## Gd3PbVO8 (Cmcm)
PBE+U results
enthalpy of formation: -3.2 eV/atom

## LaCu$_{3}$Pt$_{2}$ (P6/mmm), -1.6% uniaxial strain along [1-100]
vdW-DF2 results
density of states within about 0.2 eV of the Fermi energy: 0.262 states/eV per atom

## GeSe2 (P42/mnm)
DFT-PBE results
density: 5.224 g/cm^3
mean nearest-neighbour (NN) spacing: 2.561 angstrom
lattice constant a: 6.202 angstrom
lattice parameter c: 3.810 angstrom
avg. NN distance at the Se site (3 neighbors): 2.599 angstrom
experiment: GeSe2 (amorphous): density = 4.16 g/cm³ (293 K)

## La2ZnNbO6 (P4/mmm)
PET-OMat-S (machine-learned potential) results
remark: without LO-TO splitting
highest-frequency Γ mode without LO–TO splitting: 649 1/cm

## HfNi$_{2}$Si$_{2}$ (I4/mmm), -1.6% biaxial strain in the (001) plane
PET-OMat-S (machine-learned potential) results
atomic volume: 13 Å3/atom

## PbSnHfNbO$_{6}$ (F$\bar{4}$3m)
DFT-PBEsol results
atomic volume: 13 Å3/atom

## magnesium germanium nitride (R3m)
PBEsol+D3(BJ) results
atomic volume: 12 Å3/atom

## Mo$_{2}$CrC$_{2}$ (P4/mbm)
DFT-PBE results
net magnetization: 0.0 μ_B/atom

## HfNb$_{3}$O$_{8}$ (Cmmm)
MACE-MPA-0 (machine-learned potential) results
min. optical phonon freq. at Γ (imag. as negative): 75.44 1/cm

## Cd$_{4}$Zn$_{2}$SSe$_{5}$ (P3m1)
DFT (LDA) results
m$_{h}$* (harmonic average over directions): 0.160 m₀

## zirconium silicate (Cmmm)
DFT (LDA) results
calculated band gap E$_{g}$: 1.3 eV
experiment: ZrSiO4 (body-centred tetragonal, I41/amd): band gap = 6.5 eV (approximate experimental value)

## 2H-SnS2 (P-3m1), -2.4% biaxial strain in the (0001) plane, other dimensions held
DFT (LDA) results
calculated band gap E$_{g}$: 1.1 eV
experiment: unstrained SnS2 (P-3m1): band gap = 2.2 eV (298 K, direct)